r2SCAN+rVV10 shifted to the HSE06 gap gives Cs3Li2I5 (Imm2) a direct absorption onset at α = 1 μm⁻¹ of 5.05 eV, a computed onset energy in excess of the band gap Eg of 0.27 eV, a direct absorption onset at α = 10 μm⁻¹ of 5.50 eV, a direct absorption coefficient at 589 nm of 0.00 per μm and a theoretical maximum power conversion efficiency of a 0.5 μm thick solar cell from direct absorption of 0.0 %.
r2SCAN+U shifted to the HSE06 gap predicts that Ce1 Cl6 Mg1 Na1 (P-31c) has a direct absorption onset at α = 1 μm⁻¹ of 6.22 eV, a computed onset energy in excess of the band gap Eg of 1.37 eV, a direct absorption onset at α = 10 μm⁻¹ of 7.70 eV, a direct absorption coefficient at 589 nm of 0.00 per μm and a theoretical maximum power conversion efficiency of a 0.5 μm thick solar cell from direct absorption of 0.0 %.
r2SCAN shifted to the HSE06 gap predicts that Ba2 Ca1 O6 Pd3 (Fmmm) has a direct absorption onset at α = 1 μm⁻¹ of 3.37 eV, a computed onset energy in excess of the band gap Eg of 0.31 eV, a direct absorption onset at α = 10 μm⁻¹ of 4.03 eV, a direct absorption coefficient at 589 nm of 0.00 per μm and a theoretical maximum power conversion efficiency of a 0.5 μm thick solar cell from direct absorption of 2.1 %.
r2SCAN shifted to the HSE06 gap gives K2S2O6 (P321) a direct absorption onset at α = 1 μm⁻¹ of 7.04 eV, a computed onset energy in excess of the band gap Eg of 0.03 eV, a direct absorption onset at α = 10 μm⁻¹ of 7.13 eV, a direct absorption coefficient at 589 nm of 0.00 per μm and a theoretical maximum power conversion efficiency of a 0.5 μm thick solar cell from direct absorption of 0.0 %.
r2SCAN+rVV10 shifted to the HSE06 gap gives C12H8CoN10 (C2/m) a direct absorption onset at α = 1 μm⁻¹ of 3.72 eV, a computed onset energy in excess of the band gap Eg of 0.67 eV, a direct absorption onset at α = 10 μm⁻¹ of 3.83 eV, a direct absorption coefficient at 589 nm of 0.00 per μm and a theoretical maximum power conversion efficiency of a 0.5 μm thick solar cell from direct absorption of 1.1 %.
r2SCAN shifted to the HSE06 gap gives Al7 Ga1 N8 (Cm) a direct absorption onset at α = 1 μm⁻¹ of 5.29 eV, a computed onset energy in excess of the band gap Eg of 0.07 eV, a direct absorption onset at α = 10 μm⁻¹ of 6.08 eV, a direct absorption coefficient at 589 nm of 0.00 per μm and a theoretical maximum power conversion efficiency of a 0.5 μm thick solar cell from direct absorption of 0.0 %.
r2SCAN shifted to the HSE06 gap gives Gd1 O8 Sc1 V2 (I-4m2) a direct absorption onset at α = 1 μm⁻¹ of 4.65 eV, a computed onset energy in excess of the band gap Eg of 0.36 eV, a direct absorption onset at α = 10 μm⁻¹ of 5.10 eV, a direct absorption coefficient at 589 nm of 0.00 per μm and a theoretical maximum power conversion efficiency of a 0.5 μm thick solar cell from direct absorption of 0.0 %.
r2SCAN shifted to the HSE06 gap predicts that Ga2(SeO4)3 (R-3) has a direct absorption onset at α = 1 μm⁻¹ of 5.55 eV, a computed onset energy in excess of the band gap Eg of 0.63 eV, a direct absorption onset at α = 10 μm⁻¹ of 6.04 eV, a direct absorption coefficient at 589 nm of 0.00 per μm and a theoretical maximum power conversion efficiency of a 0.5 μm thick solar cell from direct absorption of 0.0 %.